DFT results

Crystal, Case, Method, Remark, Initial-state O 1s binding-energy shift (relative to its element's mean in the defect-free film) [eV], Initial-state O 1s binding-energy shift (relative to the same atom without the defect) [eV]
low-density amorphous structure of InGaZnO4 at 5.24 grams per cubic centimetre, "O atom (bonded to 2 In, 1 Ga and 1 Zn; 3.87 Å from the defect) at interstitial H (charge +1; as a hydroxyl; nearest metals Zn at 2.4 Å, In at 2.5 Å, In at 2.7 Å, In at 2.7 Å and Zn at 3.6 Å)", DFT-r2SCAN, "not checked against measurements; a learned potential made the glass; without the cell's charged background, about 0.2 eV higher per unit of positive charge; with the core hole its sign may differ", 0.06, 0.06